L21 Ni2CuSn, uniaxial strain ε = +1.5% along [001] | DFT-r2SCAN | mass density: 9.583 g/cm³ | average nearest-neighbor distance: 2.565 Å | min. Cu–1NN distance: 2.565 Å | longest Cu bond length in the first coordination shell: 2.565 Å | mean transverse strain ε_trans: -0.741 %
Sn6Se5S in P-62m, hexagonal | DFT-r2SCAN | mass density: 5.783 g/cm³ | average nearest-neighbor distance: 2.989 Å | unit-cell parameter a: 7.125 Å | cell parameter along the c axis: 7.441 Å | mean bond length between the Sn site and its 6 nearest neighbours: 3.017 Å
Mn2CoPt2Cu3 in Amm2 | DFT-r2SCAN | mass density: 11.67 g/cm³ | average nearest-neighbor distance: 2.593 Å | unit-cell parameter a: 3.822 Å | lattice parameter b: 7.375 Å | cell parameter along the c axis: 7.568 Å | mean bond length between the Cu site and its 12 nearest neighbours: 2.658 Å
Cd4HgSeTe4 in I4mm, tetragonal | DFT-r2SCAN | mass density: 7.535 g/cm³ | average nearest-neighbor distance: 2.938 Å | unit-cell parameter a: 4.230 Å | cell parameter along the c axis: 30.53 Å | mean bond length between the Cd site and its 6 nearest neighbours: 3.010 Å
HoLa2O4Cl in P4/mmm, tetragonal | DFT-PBEsol | mass density: 6.365 g/cm³ | average nearest-neighbor distance: 2.425 Å | unit-cell parameter a: 3.954 Å | cell parameter along the c axis: 9.048 Å | mean bond length between the La site and its 4 nearest neighbours: 2.253 Å
CoNiV2Sb4 in P-3m1 | DFT-r2SCAN | mass density: 8.059 g/cm³ | average nearest-neighbor distance: 2.586 Å | unit-cell parameter a: 3.754 Å | cell parameter along the c axis: 11.93 Å | mean bond length between the Sb site and its 6 nearest neighbours: 2.634 Å
CBrAs in R3m, rhombohedral | HSE06+D3 | mass density: 2.736 g/cm³ | average nearest-neighbor distance: 1.698 Å | unit-cell parameter a: 6.983 Å | cell parameter along the c axis: 7.195 Å | As-site bond distance averaged over the first neighbor shell: 1.656 Å
strontium lanthanum ruthenium oxide (Sr2LaRuO6) in P4/mmm, tetragonal | DFT-r2SCAN | mass density: 5.422 g/cm³ | average nearest-neighbor distance: 2.196 Å | unit-cell parameter a: 4.267 Å | cell parameter along the c axis: 8.598 Å | mean bond length between the La site and its 6 nearest neighbours: 2.227 Å